First-principles data

Formula, Space group, System, Method, Remark, EA [eV]
Cd2HgSSe2, "P3m1, #156", "(11-20) face, thickness t = 6.4 Å", LDA, -, 4.40
Mg4Se5Zn, "I-4m2, #119", "(1 0 0) face, thickness t = 8.3 Å", mBEEF, -, 3.38
AlCNSi, "P3m1, #156", "(11-20) face, thickness t = 10.8 Å", HSEsol, -, 2.93
S4Se2SnW2, -, free-standing 2D crystal, r²SCAN, doubtful, 5.18
CdS2Zn, "Pmc2_1, #26", "(0 1 0) face, thickness t = 20.6 Å", HSE06, -, 3.79
BaCl2O6, "Fdd2, #43", "(0 1 0) face, thickness t = 10.0 Å", GGA-PBEsol, -, 2.08
CuLi5O4, "P-1, #2", "(1 0 0) face, thickness t = 6.6 Å", HSE06, -, 2.37
YScTe3, P21/m, "(010) surface, 4.2 Å film", GGA-PBEsol, -, 4.13
Cs2HOCl, -, "(010) film, about 9 Å thick (on the ordered crystal's own axes), with Rb for the outermost Cs", HISS, -, 1.03
LiO6ScSi2 clinopyroxene, "C2/c, #15", "(0 0 1) face, thickness t = 5.0 Å", HSE06, -, 2.49
IO6PtRb, "P312, #149", "(11-20) face, thickness t = 10.4 Å", r²SCAN, -, 5.21
Ga2NP, Pmc21, "(110) surface, 6.1 Å film", GGA-PBEsol, -, 3.78
GaIn4N5, "Imm2, #44", "(1 0 0) face, thickness t = 3.4 Å", SOGGA, -, 4.01
GaNaO2, -, "slab cut parallel to the (010) plane, ~7 Å thick", GGA-PBEsol, -, 3.39
ClH2La, -, free-standing 2D crystal, WC, -, 3.98
HBiSe2O6, -, "neutral Se vacancy (site 1 of 2) in a sheet, 30-atom cell", HISS, doubtful, 2.81
Se3Sn2Sr, -, "slab cut parallel to the (010) plane, about 11 Å thick, orientation given in the ordered crystal's axes, with tellurium in place of the outermost selenium", mTASK, -, 2.94
GeS2Se4Sn2, -, free-standing 2D crystal, GGA-PBEsol, -, 5.47
CsI4, "P2_1/c, #14", "(0 0 1) face, thickness t = 5.1 Å", GGA-PBEsol, -, 3.81
Cs2MoO2S2, "C2/c, #15", "(0 0 1) face, thickness t = 4.4 Å", r²SCAN, -, 2.58
Pb3Se4Sn, "P4/mmm, #123", "(1 1 0) face, thickness t = 12.1 Å", LDA, -, 3.62
MgTe, "R-3m, #166", "free-standing 2D crystal, layer number N = 1", LDA, -, 3.27
AgBaBi, "P4/nmm, #129", "(1 0 0) face, thickness t = 10.0 Å", HISS+SOC, -, 2.79
Au2BrI, "P4_2cm, #101", "free-standing 2D crystal, 4 layers thick", rVV10, doubtful, 3.37
PtSSe, "P-3m1, #164", "free-standing 2D crystal, 2 layers thick", rev-vdW-DF2, -, 5.30
Rb2TiCl4Br2, I4/mmm, "(100) surface, 10.7 Å film", r2SCAN+D3(BJ)-ATM, -, 4.90
Cd2HgTe3, Pmn21, "(100) surface, 4.6 Å film", r2SCAN+rVV10, -, 3.41
Ca3STe2, P-3m1, "(11-20) surface, 8.6 Å film", r²SCAN, -, 2.44
Fe2O7P2, "C2/m, #12", "(0 1 0) face, thickness t = 4.0 Å", r²SCAN, -, 3.84
ReS4Zr, -, "niobium atom occupying a rhenium lattice site (Nb_{Re}) in a sheet, 1 out of 6", HSE06, -, 5.84
Mo4S5Se2Te, "Pm, #6", "free-standing 2D crystal, 3 layers thick", LDA, doubtful, 3.77
Pb4SSe3, "C2/m, #12", "(0 1 0) face, thickness t = 8.6 Å", HISS, -, 3.29